Relaxed structures from a DFT study of a Ga vacancy near the interface of Si3N4 on the polar faces of Al0.25Ga0.75N

They can include metastable forms and reference structures, such as a clean host or a free molecule. Learned potentials proposed many of the starting structures, and made any amorphous part.

A periodic cell (Al20Ga54H21N146Si50, charge +2, net moment 1 μB), relaxed in HSE06:
291
Lattice="11.4786 0 0 -0.4415 11.4701 0 -0.3003 -0.2072 23.7841" pbc="T T T"
H 7.227 10.382 0.021
N 10.175 1.215 0.471
N 0.006 6.65 0.505
N 9.156 4.417 0.666
N 6.956 2.015 0.847
N 3.816 2.732 0.823
N 0.717 3.531 0.818
N 6.074 5.034 0.751
N 2.112 8.95 0.823
N 10.547 9.709 0.823
N 4.287 11.108 0.787
N 8.274 7.393 0.907
N 5.221 8.086 0.883
N 1.639 0.452 0.99
N 7.441 10.453 1.005
Ga 8.723 2.512 1.241
N 3.06 5.828 1.278
Ga 1.691 7.143 1.303
Ga 10.102 7.888 1.311
Al 9.224 10.992 1.308
Ga 6.512 0.302 1.44
Al 0.37 1.688 1.359
Ga 5.649 3.215 1.429
Ga 2.507 3.999 1.437
Ga 10.922 4.886 1.378
Ga 7.828 5.586 1.425
Al 4.828 6.313 1.389
Al 0.815 10.229 1.426
Ga 3.359 0.93 1.475
Ga 6.973 8.666 1.534
Ga 3.885 9.371 1.504
Al 3.019 5.859 3.227
N 9.195 10.95 3.229
N 0.324 1.772 3.26
N 8.761 2.534 3.257
N 10.936 4.878 3.282
N 4.837 6.364 3.348
N 10.072 7.867 3.28
N 0.839 10.105 3.335
N 6.494 0.227 3.391
N 5.597 3.348 3.415
N 2.522 4.074 3.409
N 7.803 5.563 3.353
N 1.688 7.167 3.359
N 6.915 8.635 3.448
N 3.87 9.356 3.436
N 3.474 1.043 3.46
Ga 1.654 0.487 3.912
Ga 10.072 1.258 3.939
Ga 6.969 2.036 3.928
Ga 9.189 4.3 3.942
Ga 10.516 9.671 3.917
Ga 0.751 3.538 4.021
Al 6.075 5.078 3.962
Ga -0.071 6.621 3.957
Ga 8.302 7.358 3.952
Al 5.187 8.103 4
Al 2.111 8.888 3.987
Ga 7.428 10.457 3.963
Ga 3.823 2.865 4.102
Ga 4.314 11.193 4.06
N 1.678 0.48 5.892
N 10.05 1.195 5.885
N 6.956 1.967 5.907
N 0.604 3.504 5.872
N 9.21 4.314 5.893
N 6.114 5.043 5.855
N -0.083 6.573 5.915
N 8.292 7.372 5.9
N 5.137 8.109 5.894
N 2.139 8.867 5.899
N 10.511 9.655 5.877
N 7.382 10.457 5.92
N 4.325 11.167 6.015
N 3.794 2.929 6.202
Al 6.525 0.224 6.549
Ga 0.352 1.777 6.516
Ga 8.765 2.498 6.501
Al 10.979 4.77 6.494
Ga 7.911 5.562 6.506
Ga 10.041 7.899 6.529
Ga 6.972 8.673 6.514
Al 3.867 9.385 6.547
Ga 9.179 10.919 6.547
Ga 3.387 0.986 6.636
Ga 5.724 3.276 6.595
Ga 5.057 6.365 6.639
Al 1.423 7.338 6.601
Ga 0.777 10.211 6.557
N 3.178 4.055 6.851
N 2.832 3.922 8.231
N 6.55 0.2 8.449
N 8.789 2.486 8.445
N 11.018 4.782 8.394
N 7.848 5.544 8.436
N 1.749 7.057 8.364
N 6.951 8.613 8.45
N 3.932 9.305 8.422
N 0.442 1.664 8.499
N 5.704 3.264 8.526
N 4.872 6.305 8.504
N 10.119 7.894 8.465
N 0.854 10.159 8.52
N 9.22 10.894 8.495
N 3.443 0.953 8.568
Ga 0.871 3.478 8.994
Ga 9.227 4.286 9.031
Ga 3.062 5.77 9.039
Ga -0.053 6.568 9.045
Ga 8.324 7.348 9.034
Ga 10.112 1.217 9.106
Ga 7.039 1.967 9.121
Al 4.001 2.67 9.123
Al 6.163 4.997 9.11
Al 5.241 8.103 9.074
Ga 2.176 8.855 9.146
Ga 7.443 10.399 9.107
Ga 4.338 11.103 9.097
Al 1.725 0.425 9.185
Ga 10.562 9.679 9.21
N 9.225 4.295 10.947
N 0.002 6.626 10.944
N 8.361 7.367 10.929
N 5.227 8.069 10.937
N 10.096 1.279 11.046
N 3.935 2.744 10.995
N 0.881 3.492 11.01
N 6.157 4.981 10.974
N 2.986 5.802 10.974
N 4.287 11.022 11.024
N 1.701 0.42 11.088
N 7.068 1.959 11.077
N 2.199 8.78 11.084
N 7.449 10.394 11.059
N 10.571 9.736 11.214
Ga 11.008 4.834 11.509
Ga 6.486 0.15 11.619
Al 0.39 1.71 11.604
Al 8.817 2.561 11.588
Ga 7.895 5.604 11.602
Ga 4.8 6.25 11.566
Ga 10.115 7.883 11.618
Ga 7.005 8.58 11.588
Al 3.945 9.249 11.638
Ga 3.485 0.939 11.719
Ga 5.7 3.204 11.662
Al 1.691 7.041 11.673
Ga 2.631 4.029 11.772
Ga 9.149 11.018 11.776
Ga 0.953 10.093 11.89
H 0.304 1.601 13.185
H 3.682 1.105 13.288
N 6.111 0.018 13.442
N 8.963 2.93 13.384
N 10.826 5.17 13.435
N 8.099 5.749 13.504
N 5.006 6.092 13.455
N 1.41 7.132 13.538
N 10.005 7.788 13.5
N 6.99 8.252 13.46
N 2.957 4.262 13.645
N 4.068 8.677 13.565
N 5.588 3.126 13.74
N 9.04 -0.008 13.81
N 1.576 9.81 13.814
H 0.004 4.508 13.879
Si 9.179 4.547 13.932
H 6.555 3.388 13.962
Si 8.409 7.391 14.021
H 4.272 9.605 13.969
Si -0.197 6.814 14.115
Si 5.497 7.597 14.053
Si 4.555 4.638 14.22
H 0.466 2.644 14.313
Si 2.391 8.327 14.321
H 9.336 10.972 14.37
Si 5.639 1.345 14.482
Si 6.975 11.184 14.503
Si 8.863 1.718 14.576
N 0.568 3.384 15.017
Si 2.185 3.898 15.125
Si 0.908 10.592 15.113
N 7.288 1.381 15.165
N 1.54 0.795 15.372
N 10.684 10.644 15.529
N 9.226 4.306 15.596
N 3.384 2.739 15.701
N 8.471 7.844 15.719
N 4.675 0.472 15.776
N 10.121 1.83 15.769
N 5.695 7.644 15.76
N 6.598 10.17 15.795
N 4.705 4.831 15.947
N -0.379 6.773 15.863
Si 10.635 3.45 16.036
N 2.813 8.038 16.008
Si -0.08 0.799 16.139
Si 3.034 1.178 16.141
H 9.048 5.092 16.205
N 1.954 5.25 16.248
Si 7.041 8.58 16.299
Si 9.815 7.57 16.749
N 1.289 10.012 16.747
Si 4.538 3.342 16.847
Si 4.378 7.925 16.751
Si 5.276 10.859 16.783
H 6.425 2.059 16.942
Si 0.499 5.741 17.008
Si 3.443 5.393 17.055
Si -0.362 10.188 17.149
Si 2.514 9.158 17.449
N 4.245 9.571 17.378
N 11.078 4.208 17.477
N 5.692 2.36 17.589
H 6.812 6.044 17.695
N 2.592 1.357 17.784
N 10.304 8.904 17.789
N -0.139 0.303 17.861
N 9.405 6.422 17.943
N 6.841 0.115 18.039
N 4.055 6.7 17.955
N 7.078 8.763 18.014
N 3.497 4.005 18.061
H 2.03 0.62 18.182
N 0.606 6.741 18.44
H 8.756 2.141 18.504
Si 7.932 5.991 18.649
Si 7.365 10.356 18.738
Si 2.669 2.73 18.791
Si 10.066 3.888 18.912
Si 5.903 1.274 19.014
N 9.653 2.205 18.977
N 8.357 4.428 19.204
Si 10.569 6.512 19.227
N 2.111 8.846 19.188
Si 10.362 0.678 19.269
N 8.975 10.666 19.352
Si 10.107 9.293 19.485
Si 6.493 8.122 19.571
Si 4.27 6.279 19.673
N 4.977 -0.07 19.821
N 1.299 3.031 19.826
Si 1.604 7.266 19.781
N 10.935 4.98 19.942
N 3.805 2.294 19.982
N 5.42 4.906 20.037
N 2.562 5.861 20.133
N 7.49 6.857 20.1
N 4.887 7.924 20.13
N 6.388 2.48 20.233
N 9.892 7.771 20.171
N 6.632 9.749 20.179
Si 7.098 4.05 20.284
N 2.134 0.317 20.361
N -0.03 9.885 20.442
Si 1.713 10.061 20.425
Si 1.133 4.661 20.462
Si 4.886 3.366 20.607
Si 3.766 0.732 20.65
Si 4.776 9.736 20.66
Si 1.123 1.597 20.899
N 10.983 0.935 20.999
H -0.389 10.696 20.958
Si 8.68 7.374 21.311
H 0.151 8.229 21.344
N 0.692 7.365 21.396
N 3.131 9.885 21.534
Si 7.256 10.081 21.774
N 8.364 0.271 22.012
N 7.334 4.317 22.029
H 7.546 0.841 22.243
N 0.779 4.835 22.19
N 9.528 6.023 22.203
N 8.19 8.731 22.19
N 4.061 0.944 22.332
N 4.487 3.65 22.267
N 5.522 10.143 22.273
Si 9.798 1.254 22.359
N 1.652 2.295 22.396
N 10.093 3.037 22.373
H 5.444 6.14 22.401
Si -0.192 6.239 22.453
Si 8.943 4.405 22.673
Si 5.759 4.742 22.767
Si 4.04 10.835 22.807
Si 3.407 2.409 22.877
Si 0.345 3.348 22.871
H 1.889 8.774 23.587
H 10.204 9.486 23.584
H 7.92 7.366 23.681
H 4.966 7.987 23.652

A periodic cell (Al20Ga54H21N146Si50, charge +1), relaxed in HSE06:
291
Lattice="11.4786 0 0 -0.4415 11.4701 0 -0.3003 -0.2072 23.7841" pbc="T T T"
H 7.25 10.396 0.021
N 10.183 1.222 0.476
N 0.019 6.656 0.51
N 9.161 4.427 0.675
N 3.818 2.742 0.833
N 0.727 3.54 0.828
N 6.079 5.041 0.758
N 2.12 8.954 0.819
N 10.556 9.712 0.83
N 4.296 11.117 0.787
N 6.961 2.025 0.851
N 8.288 7.395 0.915
N 5.235 8.093 0.874
N 1.644 0.457 0.981
N 7.454 10.462 1.006
Ga 8.726 2.524 1.26
N 3.071 5.838 1.313
Ga 1.705 7.148 1.335
Ga 10.117 7.89 1.333
Al 9.236 10.997 1.322
Ga 6.524 0.309 1.45
Al 0.381 1.694 1.369
Ga 5.653 3.225 1.445
Ga 10.93 4.894 1.395
Ga 7.829 5.594 1.45
Al 4.833 6.327 1.413
Al 0.827 10.233 1.432
Ga 3.361 0.934 1.483
Ga 2.519 4.026 1.466
Ga 6.985 8.671 1.536
Ga 3.895 9.372 1.502
N 9.211 10.958 3.236
N 0.334 1.776 3.269
N 8.768 2.544 3.27
N 10.942 4.883 3.296
Al 3.043 5.891 3.33
N 4.871 6.395 3.336
N 1.692 7.193 3.349
N 10.091 7.865 3.291
N 0.851 10.115 3.336
N 6.509 0.238 3.395
N 5.596 3.358 3.426
N 2.526 4.085 3.431
N 7.803 5.568 3.372
N 6.944 8.648 3.442
N 3.886 9.369 3.423
N 3.478 1.043 3.463
Ga 1.66 0.485 3.932
Ga 6.971 2.048 3.941
Ga 10.533 9.67 3.93
Ga 10.08 1.263 3.95
Ga 0.756 3.544 4.03
Ga 9.189 4.316 3.967
Al 6.064 5.099 4.001
Ga -0.043 6.626 3.993
Ga 8.318 7.367 3.974
Al 5.216 8.129 4.024
Al 2.13 8.902 4.008
Ga 7.443 10.461 3.979
Ga 3.821 2.862 4.1
Ga 4.327 11.192 4.058
N 1.682 0.469 5.91
N 10.051 1.199 5.897
N 6.947 1.986 5.919
N 0.586 3.486 5.884
N 9.189 4.342 5.915
N 6.013 5.092 5.88
N 0.03 6.559 5.935
N 8.34 7.375 5.91
N 5.202 8.175 5.888
N 2.164 8.889 5.901
N 10.528 9.65 5.881
N 7.404 10.466 5.93
N 4.35 11.176 6.01
N 3.742 2.883 6.215
Ga 4.513 6.355 6.439
Ga 0.355 1.756 6.526
Ga 8.769 2.517 6.502
Al 10.984 4.794 6.494
Ga 7.816 5.596 6.498
Al 1.81 7.101 6.471
Ga 10.135 7.863 6.523
Ga 6.97 8.647 6.506
Al 3.901 9.377 6.523
Ga 9.193 10.904 6.545
Al 6.543 0.225 6.55
Ga 3.404 0.911 6.65
Ga 5.735 3.327 6.6
Ga 0.813 10.147 6.552
N 2.972 3.847 6.837
N 2.869 3.81 8.152
N 11.007 4.785 8.404
N 7.83 5.545 8.436
N 1.736 7.058 8.366
N 3.934 9.294 8.412
N 6.553 0.196 8.453
N 0.447 1.668 8.519
N 8.79 2.486 8.451
N 5.699 3.254 8.526
N 4.835 6.285 8.462
N 10.117 7.89 8.466
N 6.956 8.609 8.452
N 0.851 10.159 8.525
N 9.223 10.891 8.5
N 3.446 0.909 8.579
Ga 9.197 4.301 9.02
Ga 3.059 5.836 9.036
Ga -0.031 6.592 9.017
Ga 8.325 7.347 9.015
Al 5.238 8.054 9.017
Ga 10.099 1.204 9.107
Ga 7.04 1.963 9.114
Al 4.025 2.608 9.12
Ga 0.754 3.467 9.076
Al 6.119 5.028 9.062
Ga 2.167 8.836 9.11
Ga 7.442 10.382 9.096
Ga 4.349 11.063 9.096
Al 1.724 0.407 9.192
Ga 10.565 9.666 9.196
N 9.214 4.291 10.944
N -0.006 6.623 10.938
N 8.356 7.36 10.922
N 5.221 8.055 10.909
N 3.925 2.73 10.987
N 0.858 3.483 11.045
N 6.145 4.976 10.952
N 2.971 5.781 10.976
N 4.286 11.011 11.027
N 1.697 0.416 11.1
N 10.089 1.273 11.05
N 7.062 1.954 11.076
N 2.193 8.771 11.073
N 7.444 10.387 11.057
N 10.568 9.73 11.213
Ga 10.985 4.85 11.511
Ga 4.795 6.244 11.544
Ga 6.485 0.141 11.613
Al 0.378 1.69 11.623
Al 8.81 2.558 11.584
Ga 5.696 3.207 11.64
Ga 7.878 5.601 11.584
Ga 10.107 7.877 11.605
Ga 6.993 8.568 11.565
Al 3.941 9.229 11.61
Ga 3.485 0.923 11.718
Al 1.681 7.036 11.662
Ga 2.628 4.021 11.768
Ga 9.144 11.004 11.764
Ga 0.951 10.078 11.878
H 0.284 1.584 13.204
H 3.688 1.106 13.288
N 6.108 0.019 13.441
N 8.959 2.929 13.384
N 10.816 5.173 13.439
N 5 6.089 13.444
N 6.983 8.251 13.449
N 8.089 5.747 13.495
N 1.404 7.131 13.535
N 9.998 7.788 13.494
N 2.952 4.255 13.642
N 4.063 8.671 13.553
N 5.582 3.126 13.733
N 9.034 -0.007 13.813
N 1.573 9.808 13.815
H 6.55 3.388 13.95
H -0.004 4.51 13.875
Si 9.168 4.548 13.928
H 4.269 9.603 13.945
Si 8.4 7.391 14.01
Si 5.491 7.595 14.04
Si -0.205 6.818 14.11
Si 4.552 4.637 14.211
H 0.461 2.645 14.312
Si 2.388 8.326 14.312
H 9.331 10.972 14.369
Si 5.634 1.347 14.474
Si 6.97 11.186 14.5
Si 8.858 1.717 14.574
N 0.564 3.384 15.016
Si 2.182 3.898 15.122
Si 0.906 10.592 15.111
N 7.282 1.384 15.163
N 1.539 0.795 15.374
N 10.682 10.647 15.53
N 9.22 4.308 15.594
N 3.379 2.74 15.703
N 8.465 7.844 15.713
N 4.672 0.475 15.776
N 10.117 1.832 15.769
N 5.691 7.646 15.751
N 6.595 10.173 15.794
N 4.7 4.833 15.941
N -0.382 6.777 15.861
Si 10.629 3.453 16.033
N 2.811 8.039 16.004
Si -0.082 0.802 16.137
Si 3.033 1.179 16.142
H 9.045 5.096 16.201
N 1.95 5.252 16.245
Si 7.037 8.581 16.293
Si 9.81 7.574 16.745
Si 4.375 7.928 16.744
N 1.287 10.014 16.748
Si 4.535 3.345 16.843
Si 5.274 10.863 16.781
H 6.42 2.061 16.937
Si 0.495 5.745 17.005
Si 3.441 5.396 17.052
Si -0.363 10.193 17.15
Si 2.513 9.158 17.447
N 4.244 9.573 17.375
N 11.074 4.212 17.474
N 5.691 2.365 17.586
H 6.813 6.048 17.695
N 2.589 1.361 17.785
N 10.3 8.909 17.786
N -0.139 0.308 17.861
N 9.405 6.427 17.942
N 6.839 0.121 18.038
N 4.054 6.703 17.951
N 7.076 8.768 18.01
N 3.495 4.01 18.058
H 2.026 0.627 18.185
N 0.607 6.746 18.437
H 8.754 2.145 18.511
Si 7.933 5.995 18.65
Si 7.364 10.361 18.735
Si 2.671 2.735 18.794
Si 10.066 3.893 18.911
Si 5.9 1.282 19.013
N 9.654 2.21 18.977
N 8.358 4.432 19.205
Si 10.57 6.516 19.226
N 2.111 8.85 19.187
Si 10.364 0.684 19.273
N 8.975 10.672 19.351
Si 10.106 9.298 19.484
Si 6.494 8.127 19.571
Si 4.272 6.284 19.671
N 4.976 -0.062 19.819
N 1.302 3.036 19.829
Si 1.604 7.27 19.782
N 10.936 4.984 19.939
N 3.812 2.299 19.979
N 5.421 4.91 20.033
N 2.563 5.866 20.131
N 7.493 6.863 20.1
N 4.888 7.929 20.127
N 6.391 2.487 20.232
N 9.894 7.776 20.168
N 6.633 9.755 20.177
Si 7.101 4.056 20.29
N 2.135 0.325 20.363
N -0.029 9.893 20.437
Si 1.715 10.068 20.424
Si 1.132 4.666 20.467
Si 4.889 3.373 20.611
Si 3.767 0.739 20.655
Si 4.778 9.745 20.66
Si 1.124 1.605 20.906
N 10.985 0.941 21.002
H -0.389 10.702 20.954
Si 8.684 7.379 21.314
H 0.152 8.232 21.342
N 0.693 7.369 21.395
N 3.135 9.896 21.53
Si 7.259 10.09 21.773
N 8.369 0.279 22.016
N 7.34 4.323 22.033
N 0.781 4.842 22.191
N 9.533 6.03 22.204
N 8.195 8.741 22.181
H 7.553 0.843 22.27
N 4.064 0.953 22.334
N 4.492 3.656 22.269
N 5.525 10.155 22.267
Si 9.803 1.262 22.374
N 1.657 2.305 22.398
N 10.099 3.044 22.38
H 5.453 6.14 22.399
Si -0.185 6.247 22.469
Si 8.947 4.412 22.685
Si 5.764 4.746 22.781
Si 4.046 10.845 22.813
Si 3.411 2.418 22.89
Si 0.352 3.357 22.885
H 4.979 7.988 23.643
H 1.892 8.77 23.584
H 10.211 9.486 23.592
H 7.938 7.351 23.688

A periodic cell (Al20Ga54H21N146Si50, net moment 3 μB), relaxed in HSE06:
291
Lattice="11.4786 0 0 -0.4415 11.4701 0 -0.3003 -0.2072 23.7841" pbc="T T T"
H 7.29 10.333 0.02
N 10.197 1.207 0.472
N 0.036 6.639 0.523
N 9.174 4.413 0.674
N 6.993 1.986 0.801
N 3.832 2.72 0.828
N 0.751 3.528 0.831
N 6.093 5.031 0.756
N 2.125 8.912 0.834
N 10.562 9.689 0.826
N 4.306 11.082 0.77
N 1.637 0.421 0.947
N 8.305 7.379 0.917
N 5.245 8.053 0.903
N 3.099 5.814 0.987
N 7.47 10.429 1.007
Ga 8.745 2.504 1.246
Ga 10.138 7.865 1.331
Al 9.251 10.977 1.32
Ga 6.537 0.282 1.427
Ga 3.362 0.898 1.432
Al 0.406 1.682 1.351
Ga 5.689 3.198 1.394
Ga 2.576 4.094 1.448
Ga 10.951 4.88 1.387
Ga 7.836 5.579 1.439
Al 4.775 6.279 1.437
Ga 1.779 7.067 1.355
Al 0.838 10.197 1.42
Ga 6.988 8.639 1.542
Ga 3.901 9.335 1.495
N 9.227 10.945 3.236
N 0.361 1.759 3.263
N 8.794 2.522 3.255
N 10.967 4.856 3.297
N 1.72 7.129 3.344
N 10.1 7.848 3.292
N 0.859 10.083 3.327
N 6.524 0.213 3.375
N 3.49 0.962 3.378
N 5.66 3.329 3.352
N 2.575 4.061 3.403
N 7.83 5.552 3.364
N 4.845 6.338 3.351
N 6.949 8.622 3.45
N 3.896 9.325 3.42
Al 3.046 5.846 3.845
Ga 1.686 0.452 3.914
Ga 10.103 1.25 3.943
Ga 6.997 2.022 3.931
Ga 10.545 9.654 3.93
Ga 3.891 2.773 3.983
Ga 0.812 3.529 3.955
Ga 9.21 4.294 3.952
Al 6.092 5.061 3.967
Ga -0.034 6.614 3.985
Ga 8.329 7.348 3.975
Al 5.218 8.082 4.012
Al 2.135 8.858 3.994
Ga 7.453 10.442 3.971
Ga 4.341 11.15 4.038
N 3.053 6.069 5.746
N 1.694 0.453 5.891
N 10.1 1.22 5.896
N 7.005 1.96 5.904
N 4.04 2.607 5.888
N 0.589 3.49 5.861
N 9.246 4.311 5.904
N 6.113 5.045 5.856
N -0.041 6.57 5.939
N 8.332 7.365 5.913
N 5.202 8.13 5.893
N 2.155 8.863 5.899
N 10.531 9.653 5.883
N 7.422 10.458 5.923
N 4.372 11.113 5.988
Al 6.546 0.216 6.533
Ga 8.778 2.502 6.514
Al 10.973 4.832 6.543
Ga 7.873 5.566 6.501
Ga 4.798 6.313 6.526
Al 1.687 7.115 6.506
Ga 10.104 7.882 6.536
Ga 6.978 8.65 6.507
Al 3.894 9.352 6.523
Ga 9.207 10.917 6.545
Ga 3.439 0.931 6.587
Ga 0.398 1.719 6.573
Ga 5.699 3.275 6.556
Ga 0.822 10.147 6.552
N 6.538 0.212 8.439
N 10.984 4.795 8.429
N 7.824 5.553 8.437
N 1.718 7.097 8.384
N 3.921 9.318 8.415
N 3.425 0.98 8.537
N 0.416 1.688 8.534
N 8.764 2.5 8.457
N 5.645 3.279 8.502
N 4.831 6.311 8.475
N 10.103 7.909 8.478
N 6.945 8.624 8.451
N 0.843 10.188 8.525
N 9.21 10.91 8.498
N 2.615 3.993 8.655
Ga 9.194 4.309 9.035
Ga -0.043 6.602 9.037
Ga 8.312 7.357 9.021
Al 5.224 8.085 9.031
Ga 10.087 1.229 9.114
Ga 6.991 1.992 9.097
Al 3.919 2.729 9.1
Ga 0.826 3.507 9.118
Al 6.107 5.029 9.063
Ga 3.021 5.819 9.069
Ga 2.153 8.857 9.115
Ga 7.427 10.405 9.089
Ga 4.316 11.119 9.07
Al 1.717 0.447 9.181
Ga 10.557 9.691 9.196
N 8.341 7.377 10.929
N 5.212 8.079 10.918
N 3.913 2.749 11.01
N 9.192 4.31 10.958
N 6.128 4.996 10.953
N 2.965 5.843 11.034
N -0.021 6.638 10.957
N 4.268 11.037 11.01
N 1.687 0.446 11.1
N 10.067 1.29 11.056
N 7.042 1.974 11.067
N 0.81 3.489 11.135
N 2.176 8.803 11.081
N 7.431 10.406 11.052
N 10.556 9.75 11.214
Ga 10.967 4.86 11.531
Ga 6.466 0.162 11.597
Al 8.788 2.575 11.582
Ga 5.674 3.222 11.635
Ga 7.86 5.616 11.588
Ga 4.779 6.266 11.56
Ga 10.095 7.896 11.608
Ga 6.981 8.591 11.568
Al 3.926 9.256 11.605
Ga 3.478 0.956 11.713
Al 0.351 1.703 11.654
Al 1.668 7.067 11.679
Ga 2.604 4.051 11.768
Ga 9.13 11.023 11.76
Ga 0.941 10.112 11.872
H 0.229 1.496 13.232
H 3.714 1.112 13.296
N 6.097 0.022 13.43
N 8.943 2.943 13.388
N 10.794 5.197 13.458
N 8.075 5.764 13.502
N 5.007 6.099 13.457
N 9.984 7.81 13.499
N 6.974 8.271 13.455
N 1.386 7.154 13.55
N 4.053 8.683 13.557
N 5.572 3.136 13.737
N 2.948 4.274 13.653
N 9.02 0.002 13.812
N 1.57 9.829 13.818
H -0.02 4.533 13.88
Si 9.151 4.563 13.934
H 4.259 9.615 13.947
H 6.541 3.391 13.955
Si 8.389 7.406 14.011
Si 5.484 7.609 14.044
Si -0.221 6.837 14.117
Si 4.546 4.648 14.215
H 0.449 2.647 14.306
Si 2.378 8.343 14.316
H 9.317 10.981 14.364
Si 5.609 1.351 14.458
Si 6.955 11.194 14.493
Si 8.842 1.725 14.571
N 0.555 3.388 15.009
Si 2.174 3.906 15.121
Si 0.898 10.604 15.113
N 7.263 1.389 15.155
N 1.528 0.805 15.382
N 10.674 10.653 15.533
N 9.204 4.315 15.6
N 3.368 2.745 15.707
N 8.458 7.854 15.717
N 4.66 0.476 15.773
N 10.102 1.838 15.769
N 5.684 7.655 15.755
N 6.585 10.18 15.791
N 4.696 4.838 15.947
N -0.392 6.789 15.868
Si 10.618 3.459 16.026
N 2.803 8.048 16.008
Si -0.095 0.81 16.137
Si 3.025 1.185 16.144
H 9.042 5.105 16.208
N 1.941 5.255 16.251
Si 7.029 8.59 16.292
Si 9.801 7.583 16.749
Si 4.368 7.933 16.747
Si 4.529 3.349 16.842
N 1.281 10.023 16.751
Si 5.266 10.869 16.778
H 6.41 2.061 16.927
Si 0.487 5.752 17.005
Si 3.433 5.399 17.054
Si -0.369 10.201 17.152
Si 2.506 9.164 17.447
N 4.238 9.579 17.378
N 11.066 4.216 17.468
N 5.684 2.365 17.58
H 6.809 6.056 17.696
N 2.589 1.362 17.789
N 10.295 8.917 17.789
N -0.146 0.316 17.861
N 9.4 6.433 17.944
N 6.839 0.125 18.033
N 4.047 6.707 17.952
N 7.076 8.773 18.007
N 3.491 4.012 18.06
H 2.029 0.626 18.19
N 0.601 6.75 18.439
H 8.744 2.147 18.524
Si 7.929 5.997 18.651
Si 7.363 10.365 18.731
Si 2.671 2.736 18.796
Si 10.061 3.895 18.905
Si 5.9 1.285 19.009
N 9.65 2.213 18.977
N 8.354 4.434 19.198
Si 10.566 6.518 19.228
N 2.107 8.849 19.185
Si 10.362 0.688 19.276
N 8.973 10.677 19.353
Si 10.104 9.302 19.488
Si 6.497 8.129 19.569
Si 4.269 6.283 19.67
N 4.977 -0.06 19.811
N 1.299 3.035 19.825
Si 1.6 7.269 19.785
N 10.931 4.983 19.932
N 3.812 2.299 19.979
N 5.421 4.911 20.026
N 2.56 5.865 20.126
N 7.494 6.865 20.1
N 4.891 7.93 20.12
N 6.394 2.489 20.223
N 9.893 7.779 20.169
N 6.636 9.757 20.171
Si 7.103 4.058 20.291
N 2.136 0.323 20.359
N -0.029 9.894 20.438
Si 1.716 10.067 20.423
Si 1.125 4.663 20.466
Si 4.892 3.373 20.61
Si 3.769 0.737 20.653
Si 4.781 9.746 20.652
Si 1.126 1.604 20.905
N 10.987 0.939 20.998
H -0.386 10.706 20.953
Si 8.688 7.377 21.318
H 0.148 8.226 21.345
N 0.692 7.366 21.396
N 3.139 9.893 21.519
Si 7.26 10.093 21.768
N 8.373 0.278 22.02
N 7.346 4.325 22.029
N 0.772 4.833 22.18
N 9.54 6.031 22.208
N 8.196 8.743 22.176
H 7.568 0.827 22.338
N 4.066 0.944 22.33
N 4.506 3.648 22.265
N 5.529 10.152 22.254
Si 9.81 1.257 22.377
N 1.666 2.302 22.392
N 10.107 3.037 22.38
H 5.465 6.142 22.388
Si -0.173 6.242 22.486
Si 8.956 4.407 22.685
Si 5.764 4.752 22.786
Si 4.051 10.833 22.804
Si 3.42 2.416 22.891
Si 0.366 3.353 22.892
H 1.897 8.705 23.599
H 10.213 9.464 23.588
H 7.951 7.336 23.692
H 4.977 7.91 23.669
